First-principles data

- Al2Sr (P4/nmm): r2SCAN (remark: doubtful) ρ(300 K) 49.5 micro-ohm cm
- Al2CaCu4 (I4/mmm): r2SCAN ρ(300 K) 9.5 micro-ohm cm
- Al2Mo3TaTi4 (P4mm): PBEsol ρ(300 K) 38.2 micro-ohm cm
- HfPd2 (Immm), constrained to the TaPd2 lattice: r2SCAN ρ(300 K) 13.8 micro-ohm cm
- AlAu3 (R-3m): r2SCAN ρ(300 K) 16.1 micro-ohm cm
- Al2CuTi3 (P4/mmm): PBEsol ρ(300 K) 27.4 micro-ohm cm
- NbW (P21/m), constrained to the TaNb lattice: r2SCAN ρ(300 K) 9.8 micro-ohm cm
- LaPdGaAl2 (Imm2): r2SCAN ρ(300 K) 25.0 micro-ohm cm
- Al2CaZn2 (P4/mmm): r2SCAN ρ(300 K) 8.7 micro-ohm cm
- RuCoNiAl3 (P4mm), -2% biaxial strain in the (001) plane: PBEsol ρ(300 K) 9.2 micro-ohm cm
- AgCuPt (I4mm), constrained to the AuAgCu lattice: PBEsol ρ(300 K) 4.0 micro-ohm cm
- CW2 (R-3m): PBEsol ρ(300 K) 11.9 micro-ohm cm; vs lab value: CW2 (α): resistivity 80 μΩ cm (298 K)
- IrRh2Pt (I-4m2): r2SCAN ρ(300 K) 7.9 micro-ohm cm
- NbNiTi (Fmmm): r2SCAN ρ(300 K) 65.8 micro-ohm cm
- TiAg2In (F-43m): PBEsol ρ(300 K) 33.3 micro-ohm cm
- Mo5TaV2 (I4/mmm): r2SCAN ρ(300 K) 5.2 micro-ohm cm